Relaxed structures from a DFT study of Hf at the coincidence interface of Ru(0001) with β-Si3N4(0001)

They can include metastable forms and reference structures, such as a clean host or a free molecule. Learned potentials proposed many of the starting structures, and made any amorphous part.

A periodic cell (HfN96Ru149Si72), relaxed in r2SCAN with the first 67 atoms held:
318
Lattice="13.5215 0 0 -6.7608 11.71 0 0 0 24.551" pbc="T T T"
Ru 2.24 0.791 0.638
Ru 4.955 5.45 0.638
Ru -3.128 5.488 0.618
Ru -0.438 5.472 0.638
Ru 6.314 7.772 0.618
Ru -3.189 10.163 0.618
Ru 4.944 0.763 0.735
Ru -0.457 0.888 0.662
Ru -1.814 3.144 0.735
Ru 6.22 3.066 0.662
Ru 9.002 3.11 0.68
Ru 7.588 5.405 0.707
Ru -1.715 7.775 0.707
Ru 0.995 7.759 0.662
Ru 3.627 7.806 0.735
Ru -0.434 10.147 0.68
Ru -5.877 10.243 0.707
Ru 4.95 10.166 0.68
Ru 7.614 0.785 0.839
Ru 10.392 0.82 0.839
Ru 3.578 3.05 0.823
Ru 0.849 3.183 0.823
Ru 2.329 5.48 0.823
Ru -4.508 7.808 0.788
Ru 2.273 10.108 0.839
N 11.282 1.07 21.818
N 2.063 1.39 21.819
N 6.953 1.432 21.818
N 4.525 4.998 21.819
N 0.169 5.326 21.819
N 8.827 5.316 21.804
N -2.257 8.893 21.804
N 2.044 9.211 21.818
N 6.948 9.215 21.804
Si 9.543 3.704 21.879
Si -1.563 5.524 21.944
Si 5.563 6.399 21.944
Si 5.194 9.401 21.879
Si -1.219 10.318 21.879
Si -4.003 11.5 21.944
N 4.497 0.027 22.009
Si 5.221 1.648 21.953
Si -1.186 2.462 21.953
N -2.228 3.9 22.009
Si 2.723 7.603 21.953
N 4.488 7.787 22.009
N 9.013 0.001 23.216
Si 10.805 0.17 23.215
Si 7.971 1.469 23.215
N 8.974 2.833 23.203
N 2.252 3.904 23.213
Si 8.375 6.158 23.232
N -4.508 7.808 23.184
Si -2.761 8.08 23.232
Si 7.904 9.185 23.232
Si 1.502 10.075 23.215
N -0.181 10.261 23.203
N 4.724 10.329 23.203
Si 1.597 2.174 23.281
Si 4.079 4.202 23.281
Si 1.082 5.337 23.281
N -0.166 2.264 23.372
N 4.882 2.631 23.372
N -2.109 6.414 23.38
N 6.606 6.427 23.38
N 2.041 6.818 23.372
N -4.501 10.583 23.38
Ru 10.337 3.915 2.736
Ru 4.984 8.599 2.734
Ru -1.806 10.896 2.734
Ru 0.914 1.538 2.775
Ru 3.592 1.504 2.805
Ru 6.287 1.565 2.787
Ru 11.732 1.571 2.798
Ru -0.493 3.935 2.803
Ru 2.25 3.9 2.821
Ru 4.965 3.92 2.779
Ru 7.649 3.885 2.76
Ru -1.827 6.23 2.838
Ru 0.876 6.239 2.778
Ru 9.009 6.197 2.755
Ru 3.655 6.26 2.808
Ru 6.31 6.265 2.842
Ru -3.117 8.603 2.754
Ru -0.433 8.583 2.759
Ru 2.257 8.561 2.784
Ru 7.621 8.607 2.756
Ru -4.49 10.911 2.838
Ru 6.298 10.941 2.765
Ru 8.991 1.578 2.859
Ru 0.891 10.897 2.858
Ru 3.634 10.933 2.858
Ru 2.247 0.765 4.907
Ru 4.954 0.762 4.929
Ru 7.637 0.768 4.928
Ru 10.363 0.782 4.931
Ru 13.061 0.772 4.924
Ru 0.881 3.104 4.934
Ru 3.611 3.105 4.926
Ru 6.304 3.11 4.922
Ru 9.011 3.131 4.925
Ru 11.702 3.11 4.93
Ru 7.66 5.446 4.904
Ru 10.351 5.446 4.914
Ru -0.458 5.46 4.905
Ru 2.249 5.467 4.927
Ru 4.957 5.453 4.909
Ru -1.806 7.803 4.897
Ru 0.897 7.794 4.922
Ru 3.603 7.804 4.934
Ru 6.297 7.808 4.922
Ru 9.009 7.797 4.896
Ru -3.152 10.136 4.915
Ru -0.476 10.13 4.918
Ru 2.254 10.12 4.923
Ru 4.968 10.124 4.932
Ru 7.647 10.136 4.899
Ru 2.244 3.889 7.05
Ru 9.013 6.246 7.037
Ru -3.177 8.568 7.034
Ru 7.668 8.556 7.04
Ru 11.723 1.528 7.108
Ru 0.9 1.559 7.073
Ru 3.602 1.567 7.09
Ru 6.303 1.568 7.084
Ru 9.002 1.554 7.069
Ru -0.438 3.874 7.077
Ru 4.948 3.886 7.09
Ru 7.666 3.883 7.068
Ru 10.361 3.871 7.061
Ru -1.81 6.235 7.076
Ru 0.901 6.224 7.082
Ru 3.582 6.222 7.093
Ru 6.308 6.224 7.079
Ru -0.464 8.579 7.053
Ru 2.226 8.556 7.085
Ru 4.938 8.575 7.074
Ru -4.52 10.912 7.078
Ru -1.805 10.928 7.062
Ru 0.889 10.913 7.075
Ru 3.602 10.885 7.064
Ru 6.293 10.897 7.06
Ru 7.72 5.438 9.147
Ru 10.339 5.448 9.136
Ru -1.841 7.847 9.141
Ru 6.318 7.791 9.149
Ru -3.165 10.112 9.142
Ru 7.621 10.073 9.142
Ru 10.335 0.716 9.176
Ru 13.087 0.723 9.198
Ru 2.242 0.783 9.16
Ru 4.95 0.831 9.202
Ru 7.645 0.765 9.192
Ru -1.756 3.073 9.183
Ru 6.314 3.14 9.243
Ru 9.025 3.084 9.217
Ru -0.431 5.426 9.156
Ru 4.93 5.433 9.164
Ru 0.836 7.77 9.227
Ru 3.53 7.75 9.208
Ru 9.011 7.784 9.219
Ru -0.458 10.134 9.196
Ru 2.223 10.109 9.187
Ru 4.935 10.144 9.239
Ru 0.87 3.063 9.282
Ru 3.626 3.125 9.26
Ru 2.214 5.462 9.266
Ru 6.353 6.237 11.108
Ru -1.848 6.263 11.092
Ru -4.521 10.86 11.113
Ru 8.958 1.523 11.243
Ru 10.482 3.901 11.229
Ru 4.901 8.441 11.204
Ru 0.911 10.939 11.243
Ru -1.883 11.017 11.208
Ru 6.403 1.618 11.274
Ru 2.24 3.877 11.26
Ru 7.702 3.965 11.307
Ru 9.022 6.184 11.301
Ru -0.572 8.548 11.314
Ru 7.617 8.535 11.306
Ru -3.125 8.62 11.305
Ru 2.086 8.579 11.268
Ru 3.489 10.76 11.326
Hf 11.688 1.29 11.447
Ru 1.017 1.492 11.355
Ru 3.602 1.644 11.361
Ru -0.355 3.863 11.425
Ru 4.966 3.973 11.358
Ru 3.55 6.134 11.388
Ru 0.818 6.209 11.355
Ru 6.405 10.764 11.362
N 2.097 1.424 13.243
N 4.522 5.069 13.221
N 0.152 5.321 13.23
N 8.668 5.329 13.23
N -2.139 8.8 13.222
N 6.997 9.409 13.207
N 6.834 1.413 13.321
Si 5.125 1.581 13.332
Si 9.393 3.777 13.32
Si -1.578 5.665 13.282
Si 5.638 6.431 13.282
Si 2.891 7.616 13.314
N 2.239 9.232 13.281
Si 5.276 9.612 13.302
Si -1.136 10.196 13.302
Si -4.05 11.486 13.278
N -2.25 11.595 13.347
N 11.142 4.069 13.405
N 4.651 7.938 13.354
N 11.392 1.341 13.464
Si -1.159 2.775 13.473
N 2.276 3.952 14.524
N 9.049 0.065 14.565
Si 7.934 1.437 14.627
Si 1.602 2.34 14.65
Si 4.009 4.155 14.617
Si 1.217 5.348 14.617
Si 8.286 6.247 14.642
N -4.505 7.851 14.573
Si -2.751 8.02 14.641
Si 7.992 9.286 14.628
Si 1.631 10.129 14.618
Si 10.8 0.331 14.695
N 4.681 2.526 14.723
N 8.947 2.876 14.712
N 6.563 6.425 14.746
N 2.266 6.77 14.703
N -0.133 10.258 14.697
N 4.764 10.428 14.73
N -4.508 10.684 14.743
N -0.125 2.616 14.83
N -2.028 6.449 14.755
N 4.534 0.031 16.105
N 2.048 1.462 16.116
N 6.985 1.456 16.113
Si 5.234 1.653 16.141
Si 9.508 3.749 16.124
N -2.244 3.933 16.132
N 4.523 4.974 16.099
N 0.243 5.391 16.096
N 8.792 5.365 16.092
Si -1.52 5.553 16.145
Si 5.546 6.419 16.146
Si 2.753 7.657 16.137
N 4.508 7.853 16.11
N -2.239 8.885 16.094
N 2.058 9.275 16.104
N 6.992 9.278 16.087
Si 5.235 9.474 16.122
Si -1.184 10.305 16.113
Si -3.989 11.557 16.145
N 11.294 1.099 16.187
Si -1.187 2.518 16.21
N 9.024 0.026 17.542
Si 7.977 1.451 17.539
N 2.264 3.932 17.523
Si 4.021 4.118 17.536
Si 1.221 5.361 17.537
Si 8.304 6.218 17.532
N -4.499 7.833 17.518
Si -2.742 8.022 17.528
Si 7.981 9.261 17.525
Si 1.553 10.118 17.539
Si 10.782 0.215 17.576
Si 1.556 2.314 17.558
N -0.2 2.49 17.632
N 4.75 2.508 17.58
N 9.003 2.894 17.554
N -2.007 6.411 17.582
N 6.54 6.388 17.581
N 2.249 6.798 17.572
N -0.209 10.284 17.553
N 4.751 10.314 17.568
N -4.509 10.701 17.576
N 4.512 0.018 19.026
N 11.293 1.052 19.012
N 2.031 1.439 18.993
N 6.986 1.467 18.979
Si 5.226 1.637 19.024
Si 9.517 3.732 18.993
N -2.246 3.921 19.039
N 4.527 4.955 18.985
N 8.781 5.343 18.967
N 0.229 5.37 18.98
Si -1.532 5.538 19.022
Si 5.554 6.393 19.025
Si 2.754 7.632 19.025
N 4.512 7.817 19.031
N -2.235 8.86 18.971
N 2.019 9.24 18.979
N 6.99 9.269 18.965
Si 5.227 9.433 18.993
Si -1.206 10.301 18.988
Si -4.004 11.537 19.025
Si -1.203 2.493 19.056
N 9.014 0.006 20.444
Si 10.776 0.183 20.419
Si 7.977 1.444 20.408
Si 1.545 2.296 20.426
N 9.018 2.875 20.418
N 2.256 3.914 20.442
Si 4.014 4.102 20.416
Si 1.211 5.341 20.418
Si 8.3 6.203 20.4
N -4.505 7.815 20.417
Si -2.75 8.001 20.396
Si 7.978 9.242 20.397
Si 1.529 10.1 20.41
N -0.229 10.288 20.421
N 4.734 10.278 20.424
N -0.209 2.474 20.488
N 4.739 2.494 20.471
N -2.026 6.391 20.468
N 6.543 6.381 20.47
N 2.242 6.772 20.466
N -4.509 10.673 20.464

A slab (HfN96Ru149Si72), relaxed in r2SCAN with the first 67 atoms held:
318
Lattice="13.5215 0 0 -6.7608 11.71 0 0 0 35.77" pbc="T T F"
N 11.282 1.07 15.294
N 2.063 1.39 15.295
N 6.953 1.432 15.294
N 4.525 4.998 15.295
N 0.169 5.326 15.295
N 8.827 5.316 15.28
N -2.257 8.893 15.28
N 2.044 9.211 15.294
N 6.948 9.215 15.28
Si 5.221 1.648 15.429
Si -1.186 2.462 15.429
Si 9.543 3.704 15.356
Si -1.563 5.524 15.421
Si 5.563 6.399 15.421
Si 2.723 7.604 15.429
Si 5.194 9.401 15.356
Si -1.219 10.318 15.356
Si -4.003 11.5 15.421
N 4.496 0.027 15.486
N -2.228 3.9 15.486
N 4.488 7.787 15.486
N 9.013 0.001 16.692
Si 10.805 0.17 16.692
Si 7.971 1.469 16.692
N 8.974 2.833 16.679
N 2.252 3.904 16.69
Si 8.375 6.158 16.708
N -4.508 7.808 16.66
Si -2.761 8.08 16.708
Si 7.904 9.185 16.708
Si 1.502 10.075 16.692
N -0.181 10.261 16.679
N 4.724 10.329 16.679
Si 1.597 2.174 16.758
N -0.166 2.264 16.848
N 4.882 2.631 16.848
Si 4.079 4.202 16.758
Si 1.082 5.337 16.758
N 2.041 6.818 16.848
N -2.109 6.414 16.856
N 6.606 6.427 16.856
N -4.501 10.583 16.856
Ru -3.128 5.488 18.645
Ru 6.313 7.772 18.645
Ru -3.189 10.163 18.645
Ru 2.24 0.791 18.666
Ru -0.457 0.888 18.69
Ru 6.22 3.066 18.69
Ru 9.002 3.11 18.708
Ru 4.955 5.45 18.666
Ru 7.588 5.405 18.734
Ru -0.438 5.472 18.666
Ru -1.716 7.775 18.734
Ru 0.995 7.76 18.69
Ru -0.434 10.147 18.708
Ru -5.877 10.243 18.734
Ru 4.95 10.166 18.708
Ru 4.944 0.763 18.763
Ru 3.578 3.05 18.85
Ru -1.814 3.144 18.763
Ru 0.849 3.183 18.85
Ru 2.329 5.48 18.85
Ru -4.508 7.808 18.815
Ru 3.627 7.806 18.763
Ru 7.614 0.785 18.866
Ru 10.392 0.82 18.866
Ru 2.272 10.108 18.866
N 4.504 0.002 6.5
N -2.253 3.906 6.5
N 4.506 7.806 6.5
N 11.256 1.064 6.699
N 2.05 1.436 6.706
N 6.972 1.412 6.699
N 4.492 4.963 6.706
N 0.216 5.314 6.706
N 8.81 5.338 6.694
N -2.268 8.867 6.694
N 2.051 9.238 6.699
N 6.976 9.219 6.694
Si 2.809 0.046 6.944
Si 5.39 1.449 6.945
Si 12.079 2.415 6.945
Si 9.57 3.949 6.933
Si -1.367 5.352 6.944
Si 5.316 6.315 6.944
Si 2.81 7.849 6.945
Si 5.393 9.256 6.933
Si -1.444 10.22 6.933
Si 10.762 0.187 8.049
Si 7.977 1.423 8.049
Si 8.298 6.202 8.045
Si -2.76 7.992 8.045
Si 7.98 9.23 8.045
Si 1.539 10.103 8.049
N 9.013 0.001 8.076
Si 1.538 2.298 8.057
N 9.059 2.851 8.14
N 2.252 3.905 8.086
Si 4.001 4.089 8.057
Si 1.219 5.326 8.057
N -4.508 7.808 8.07
N 4.697 10.246 8.139
N -0.239 10.326 8.14
N 4.696 2.439 8.154
N -0.238 2.521 8.154
N -2.063 6.343 8.151
N 6.522 6.423 8.151
N 2.3 6.753 8.154
N -4.462 10.658 8.151
N 4.505 0.001 9.553
N 11.294 1.003 9.568
N 1.978 1.429 9.576
N 7.005 1.476 9.568
Si 5.248 1.623 9.623
Si -1.221 2.451 9.623
Si 9.491 3.737 9.606
N -2.255 3.905 9.553
N 4.533 4.905 9.576
N 8.739 5.332 9.562
N 0.246 5.38 9.576
Si -1.512 5.526 9.621
Si 5.539 6.354 9.621
Si 2.731 7.639 9.623
N 4.507 7.807 9.553
N -2.228 8.808 9.562
N 1.98 9.235 9.568
N 7.007 9.283 9.562
Si 5.249 9.43 9.606
Si -1.222 10.257 9.606
Si -4.031 11.544 9.621
N 9.013 0.001 11.018
Si 10.769 0.186 11.005
Si 7.976 1.429 11.005
Si 1.534 2.293 11.013
N -0.229 2.47 11.049
N 4.736 2.473 11.049
N 9.012 2.868 11.027
N 2.252 3.905 11.024
Si 4.007 4.088 11.013
Si 1.216 5.333 11.013
Si 8.294 6.198 10.998
N -2.024 6.376 11.046
N 6.531 6.372 11.046
N 2.251 6.771 11.049
N -4.508 7.808 11.004
Si -2.754 7.99 10.998
Si 7.979 9.236 10.998
Si 1.534 10.099 11.005
N -0.229 10.277 11.027
N 4.736 10.279 11.027
N -4.511 10.675 11.046
N 11.289 1.031 12.45
N 6.984 1.457 12.45
N 8.771 5.327 12.44
N -2.239 8.838 12.44
N 2.007 9.226 12.45
N 6.986 9.258 12.44
N 4.503 0.003 12.497
N 2.009 1.422 12.458
Si 5.223 1.619 12.5
Si -1.212 2.475 12.5
Si 9.512 3.72 12.467
N -2.252 3.906 12.497
N 4.524 4.935 12.458
N 0.224 5.357 12.458
Si -1.535 5.52 12.496
Si 5.546 6.377 12.496
Si 2.747 7.62 12.5
N 4.506 7.804 12.497
Si 5.224 9.419 12.467
Si -1.218 10.284 12.467
Si -4.014 11.527 12.496
N 9.013 0.001 13.916
Si 10.776 0.182 13.882
Si 7.975 1.437 13.882
Si 1.538 2.287 13.895
N -0.219 2.464 13.943
N 4.735 2.485 13.943
N 9.019 2.868 13.894
N 2.252 3.905 13.923
Si 4.011 4.094 13.895
Si 1.209 5.333 13.895
Si 8.296 6.196 13.872
N -2.031 6.381 13.939
N 6.539 6.376 13.939
N 2.241 6.765 13.943
N -4.508 7.808 13.895
Si -2.753 7.993 13.872
Si 7.975 9.235 13.872
Si 1.528 10.094 13.882
N -0.233 10.283 13.894
N 4.732 10.273 13.893
N -4.511 10.667 13.939
Ru 0.913 1.54 20.806
Ru 3.591 1.503 20.83
Ru 6.285 1.568 20.816
Ru 11.734 1.577 20.815
Ru -0.496 3.942 20.828
Ru 4.968 3.927 20.808
Ru 7.648 3.887 20.794
Ru 10.339 3.921 20.767
Ru 0.873 6.243 20.806
Ru 9.007 6.204 20.791
Ru 3.661 6.262 20.83
Ru -3.118 8.603 20.791
Ru -0.434 8.585 20.795
Ru 2.26 8.563 20.818
Ru 4.984 8.6 20.768
Ru 7.627 8.61 20.79
Ru -1.806 10.896 20.767
Ru 6.303 10.946 20.792
Ru 8.99 1.581 20.887
Ru 2.252 3.902 20.852
Ru -1.829 6.236 20.871
Ru 6.312 6.272 20.886
Ru -4.49 10.912 20.87
Ru 0.892 10.898 20.887
Ru 3.633 10.936 20.889
Ru 2.248 0.775 22.941
Ru 0.884 3.121 22.947
Ru 3.617 3.111 22.947
Ru -0.457 5.474 22.94
Ru 2.253 5.486 22.947
Ru 4.965 5.468 22.948
Ru 7.661 5.463 22.942
Ru 10.349 5.463 22.947
Ru -1.803 7.815 22.942
Ru 6.31 7.825 22.949
Ru -3.144 10.142 22.948
Ru 7.656 10.152 22.941
Ru 4.963 0.766 22.965
Ru 7.644 0.778 22.959
Ru 10.368 0.798 22.955
Ru 13.065 0.784 22.952
Ru 6.306 3.121 22.966
Ru 9.01 3.145 22.953
Ru 11.699 3.131 22.962
Ru 0.906 7.812 22.955
Ru 3.615 7.819 22.976
Ru 9.012 7.808 22.969
Ru -0.472 10.139 22.958
Ru 2.263 10.142 22.959
Ru 4.974 10.142 22.956
Ru 0.902 1.564 25.103
Ru 3.601 1.559 25.105
Ru 6.305 1.57 25.124
Ru 9.01 1.561 25.11
Ru 11.721 1.563 25.107
Ru -0.451 3.908 25.101
Ru 2.252 3.905 25.082
Ru 4.958 3.905 25.104
Ru 7.654 3.906 25.101
Ru 10.359 3.91 25.107
Ru -1.805 6.248 25.113
Ru 0.896 6.244 25.11
Ru 3.606 6.248 25.103
Ru 6.31 6.25 25.145
Ru 9.007 6.251 25.096
Ru -3.159 8.585 25.111
Ru -0.454 8.587 25.11
Ru 2.255 8.581 25.123
Ru 4.958 8.586 25.106
Ru 7.663 8.586 25.094
Ru -4.505 10.928 25.112
Ru -1.805 10.924 25.115
Ru 0.898 10.926 25.117
Ru 3.602 10.932 25.112
Ru 6.311 10.929 25.104
Ru -0.451 0.782 27.237
Ru 2.251 0.782 27.225
Ru 7.661 0.778 27.241
Ru 10.365 0.782 27.229
Ru 0.899 3.122 27.231
Ru 3.599 3.117 27.231
Ru 9.015 3.119 27.232
Ru 11.716 3.123 27.241
Ru -3.154 5.465 27.234
Ru -0.453 5.463 27.227
Ru 2.246 5.463 27.231
Ru 4.961 5.467 27.241
Ru 7.654 5.469 27.248
Ru -1.807 7.805 27.243
Ru -3.159 10.146 27.244
Ru -0.453 10.146 27.247
Ru 2.252 10.149 27.244
Ru -5.859 10.153 27.231
Ru 4.955 10.156 27.232
Ru 4.953 0.777 27.251
Ru 6.306 3.134 27.268
Ru 0.896 7.803 27.251
Ru 3.614 7.799 27.272
Ru 6.311 7.802 27.251
Ru 9.002 7.8 27.275
Ru 0.892 1.569 29.279
Ru 3.604 1.556 29.288
Ru 6.309 1.569 29.3
Ru 9.012 1.556 29.289
Ru 11.724 1.565 29.279
Ru 4.918 3.828 29.302
Ru 7.696 3.827 29.302
Ru -0.453 3.895 29.278
Ru 2.253 3.901 29.268
Ru 10.361 3.903 29.275
Ru -1.805 6.245 29.294
Ru 0.903 6.245 29.289
Ru 3.525 6.25 29.304
Ru 9.092 6.251 29.307
Ru -3.161 8.585 29.304
Ru -0.455 8.595 29.29
Ru 2.254 8.583 29.302
Ru 4.911 8.657 29.304
Ru 7.706 8.656 29.305
Ru -4.508 10.934 29.294
Ru -1.804 10.922 29.288
Ru 0.896 10.925 29.289
Ru 3.599 10.933 29.289
Ru 6.309 10.924 29.274
Hf 6.311 6.247 29.604

A slab (HfN96Ru150Si72), relaxed in r2SCAN with the first 67 atoms held:
319
Lattice="13.5215 0 0 -6.7608 11.71 0 0 0 35.77" pbc="T T F"
N 11.282 1.07 15.294
N 2.063 1.39 15.295
N 6.953 1.432 15.294
N 4.525 4.998 15.295
N 0.169 5.326 15.295
N 8.827 5.316 15.28
N -2.257 8.893 15.28
N 2.044 9.211 15.294
N 6.948 9.215 15.28
Si 5.221 1.648 15.429
Si -1.186 2.462 15.429
Si 9.543 3.704 15.356
Si -1.563 5.524 15.421
Si 5.563 6.399 15.421
Si 2.723 7.604 15.429
Si 5.194 9.401 15.356
Si -1.219 10.318 15.356
Si -4.003 11.5 15.421
N 4.496 0.027 15.486
N -2.228 3.9 15.486
N 4.488 7.787 15.486
N 9.013 0.001 16.692
Si 10.805 0.17 16.692
Si 7.971 1.469 16.692
N 8.974 2.833 16.679
N 2.252 3.904 16.69
Si 8.375 6.158 16.708
N -4.508 7.808 16.66
Si -2.761 8.08 16.708
Si 7.904 9.185 16.708
Si 1.502 10.075 16.692
N -0.181 10.261 16.679
N 4.724 10.329 16.679
Si 1.597 2.174 16.758
N -0.166 2.264 16.848
N 4.882 2.631 16.848
Si 4.079 4.202 16.758
Si 1.082 5.337 16.758
N 2.041 6.818 16.848
N -2.109 6.414 16.856
N 6.606 6.427 16.856
N -4.501 10.583 16.856
Ru -3.128 5.488 18.645
Ru 6.313 7.772 18.645
Ru -3.189 10.163 18.645
Ru 2.24 0.791 18.666
Ru -0.457 0.888 18.69
Ru 6.22 3.066 18.69
Ru 9.002 3.11 18.708
Ru 4.955 5.45 18.666
Ru 7.588 5.405 18.734
Ru -0.438 5.472 18.666
Ru -1.716 7.775 18.734
Ru 0.995 7.76 18.69
Ru -0.434 10.147 18.708
Ru -5.877 10.243 18.734
Ru 4.95 10.166 18.708
Ru 4.944 0.763 18.763
Ru 3.578 3.05 18.85
Ru -1.814 3.144 18.763
Ru 0.849 3.183 18.85
Ru 2.329 5.48 18.85
Ru -4.508 7.808 18.815
Ru 3.627 7.806 18.763
Ru 7.614 0.785 18.866
Ru 10.392 0.82 18.866
Ru 2.272 10.108 18.866
Si 5.243 1.616 6.436
Si 9.378 3.698 6.438
N 11.226 3.954 6.486
N 4.486 7.815 6.51
N -2.253 11.655 6.457
N 11.231 1.114 6.729
N 2.106 1.434 6.715
N 0.193 5.37 6.714
N -2.211 8.821 6.691
N 2.023 9.233 6.685
N 6.964 9.154 6.688
N 6.918 1.508 6.846
N 4.868 4.894 6.783
N 8.407 5.135 6.793
Si 2.85 0.027 6.924
Si 12.035 2.489 6.941
Hf 6.798 3.631 6.869
Si 5.386 9.279 6.928
Si -1.45 10.213 6.935
Si -1.397 5.344 6.954
Si 5.377 6.429 7.017
Si 2.784 7.856 6.951
Si 1.544 2.306 8.031
N 2.276 3.934 8.029
N -4.49 7.802 8.034
Si -2.734 7.991 8.046
Si 7.989 9.226 8.036
Si 10.769 0.201 8.053
Si 7.98 1.317 8.132
N -0.235 2.542 8.131
N 4.871 2.568 8.129
N 8.842 2.884 8.124
Si 4.014 4.1 8.094
Si 1.197 5.335 8.052
Si 8.308 6.219 8.099
N 2.34 6.732 8.149
Si 1.524 10.075 8.057
N -0.234 10.341 8.136
N 4.712 10.261 8.134
N -4.473 10.653 8.131
N 2.272 11.658 8.089
N -2.112 6.324 8.158
N 6.539 6.494 8.246
N 4.486 0.019 9.515
Si 9.453 3.723 9.542
N 11.242 3.878 9.522
N 11.29 1.003 9.569
N 1.981 1.449 9.557
N 6.999 1.389 9.613
Si 5.263 1.628 9.562
Si -1.221 2.451 9.608
N 4.522 4.953 9.591
N 8.749 5.346 9.576
N 0.233 5.378 9.572
Si -1.542 5.503 9.615
Si 2.735 7.637 9.634
N 4.504 7.831 9.564
N -2.223 8.818 9.56
N 1.966 9.215 9.569
N 7.015 9.286 9.553
Si 5.262 9.447 9.607
Si -1.228 10.283 9.598
Si -4.038 11.555 9.6
Si 5.531 6.394 9.686
Si 10.769 0.187 11.01
Si 7.978 1.422 11.029
Si 1.531 2.297 11.004
N -0.231 2.471 11.038
N 4.752 2.478 11.023
N 8.997 2.874 11.009
N 2.253 3.908 11.007
Si 4.011 4.084 11.019
Si 1.209 5.332 11.011
Si 8.306 6.206 11.017
N -2.031 6.369 11.041
N 2.251 6.766 11.05
N -4.504 7.817 10.994
Si -2.747 7.992 10.994
Si 7.984 9.246 10.996
Si 1.527 10.096 11.007
N -0.235 10.28 11.021
N 4.745 10.285 11.025
N -4.515 10.689 11.032
N 2.258 11.703 11.024
N 6.539 6.381 11.081
N 11.289 1.033 12.45
N 2.008 1.427 12.449
N 8.776 5.33 12.446
N -2.237 8.838 12.437
N 2.002 9.223 12.448
N 6.989 9.261 12.435
N 4.502 0.006 12.483
N 6.985 1.456 12.463
Si 5.225 1.624 12.485
Si -1.212 2.477 12.495
Si 9.511 3.716 12.452
N -2.252 3.905 12.485
N 4.524 4.933 12.462
N 0.223 5.356 12.456
Si -1.539 5.519 12.495
Si 5.544 6.375 12.52
Si 2.744 7.619 12.505
N 4.505 7.803 12.497
Si 5.227 9.42 12.468
Si -1.219 10.287 12.464
Si -4.013 11.533 12.488
N 9.014 0.001 13.916
Si 10.776 0.183 13.884
Si 7.977 1.44 13.889
Si 1.537 2.286 13.893
N -0.22 2.465 13.938
N 4.735 2.482 13.936
N 9.022 2.869 13.888
N 2.251 3.904 13.917
Si 4.01 4.09 13.899
Si 1.208 5.331 13.896
Si 8.3 6.197 13.878
N -2.031 6.381 13.937
N 6.542 6.377 13.948
N 2.24 6.763 13.942
N -4.508 7.81 13.891
Si -2.752 7.993 13.873
Si 7.977 9.238 13.873
Si 1.526 10.095 13.884
N -0.234 10.283 13.891
N 4.733 10.273 13.891
N -4.511 10.671 13.932
Ru 0.914 1.54 20.808
Ru 3.59 1.503 20.829
Ru 6.285 1.567 20.815
Ru 11.733 1.577 20.816
Ru -0.496 3.944 20.829
Ru 4.967 3.926 20.808
Ru 7.648 3.888 20.795
Ru 10.34 3.921 20.768
Ru 0.873 6.243 20.806
Ru 9.008 6.204 20.791
Ru 3.66 6.262 20.828
Ru -3.118 8.604 20.791
Ru -0.434 8.585 20.795
Ru 2.259 8.564 20.817
Ru 4.985 8.601 20.769
Ru 7.627 8.611 20.791
Ru -1.807 10.897 20.767
Ru 6.303 10.947 20.793
Ru 8.99 1.582 20.888
Ru 2.252 3.903 20.853
Ru -1.829 6.236 20.871
Ru 6.312 6.272 20.871
Ru -4.49 10.914 20.87
Ru 0.893 10.899 20.888
Ru 3.634 10.938 20.889
Ru 2.247 0.777 22.945
Ru 0.882 3.121 22.949
Ru 3.617 3.114 22.948
Ru -0.457 5.475 22.944
Ru 2.255 5.486 22.948
Ru 4.963 5.468 22.944
Ru 7.664 5.464 22.939
Ru 10.348 5.463 22.947
Ru -1.803 7.814 22.94
Ru 6.311 7.827 22.947
Ru -3.145 10.143 22.947
Ru 7.655 10.152 22.94
Ru 4.961 0.768 22.965
Ru 7.644 0.78 22.958
Ru 10.368 0.799 22.958
Ru 13.065 0.787 22.954
Ru 6.306 3.121 22.953
Ru 9.011 3.147 22.954
Ru 11.701 3.131 22.964
Ru -4.509 7.81 22.959
Ru 0.905 7.812 22.953
Ru 3.615 7.822 22.965
Ru -0.472 10.141 22.954
Ru 2.264 10.143 22.958
Ru 4.976 10.143 22.955
Ru 0.902 1.566 25.111
Ru 3.6 1.564 25.109
Ru 6.305 1.567 25.114
Ru 9.011 1.565 25.113
Ru 11.72 1.565 25.115
Ru -0.452 3.909 25.109
Ru 2.251 3.906 25.088
Ru 4.953 3.908 25.111
Ru 7.658 3.909 25.107
Ru 10.361 3.91 25.112
Ru -1.808 6.249 25.115
Ru 0.898 6.245 25.111
Ru 3.605 6.245 25.11
Ru 9.009 6.247 25.103
Ru 6.309 6.251 25.114
Ru -3.156 8.589 25.102
Ru -0.454 8.588 25.107
Ru 2.249 8.584 25.114
Ru 4.96 8.592 25.113
Ru 7.66 8.592 25.102
Ru -4.508 10.929 25.116
Ru -1.807 10.927 25.113
Ru 0.9 10.93 25.115
Ru 3.604 10.933 25.115
Ru 6.31 10.933 25.109
Ru -0.45 0.784 27.248
Ru 2.251 0.784 27.237
Ru 4.954 0.782 27.25
Ru 7.66 0.783 27.24
Ru 10.364 0.783 27.24
Ru 0.898 3.126 27.241
Ru 3.603 3.124 27.241
Ru 6.306 3.127 27.248
Ru 9.01 3.127 27.241
Ru -0.454 5.466 27.237
Ru 2.251 5.467 27.24
Ru 4.955 5.467 27.236
Ru 7.661 5.469 27.239
Ru 10.361 5.469 27.242
Ru -1.808 7.81 27.24
Ru 0.897 7.807 27.249
Ru 6.31 7.81 27.242
Ru -3.158 10.148 27.242
Ru -0.453 10.149 27.241
Ru 7.66 10.149 27.24
Ru 2.251 10.151 27.241
Ru 4.957 10.152 27.241
Ru -1.806 3.127 27.251
Ru 3.605 7.809 27.251
Ru 9.012 7.809 27.253
Ru 0.898 1.568 29.289
Ru 3.603 1.563 29.288
Ru 6.308 1.566 29.288
Ru 9.011 1.564 29.288
Ru 11.717 1.563 29.288
Ru -0.454 3.905 29.288
Ru 2.252 3.906 29.281
Ru 4.952 3.904 29.288
Ru 7.661 3.906 29.287
Ru 10.362 3.908 29.287
Ru -1.805 6.248 29.293
Ru 0.902 6.247 29.288
Ru 3.603 6.248 29.288
Ru 6.306 6.247 29.293
Ru 9.011 6.248 29.29
Ru -3.158 8.59 29.29
Ru -0.455 8.591 29.288
Ru 2.249 8.587 29.288
Ru 4.958 8.591 29.288
Ru 7.659 8.59 29.29
Ru -4.511 10.934 29.294
Ru -1.807 10.929 29.288
Ru 0.9 10.932 29.288
Ru 3.602 10.933 29.289
Ru 6.309 10.93 29.287
